With r²SCAN, we obtain for a Ti2TaFe(110) slab (space group P4/mmm, tetragonal) (10.5 Å thick film) a vacuum work function of 4.4 eV.
With r²SCAN, we obtain for a Co3Pd(0001) slab (space group P63/mmc, hexagonal) (8.2 Å thick film) a vacuum work function of 4.8 eV.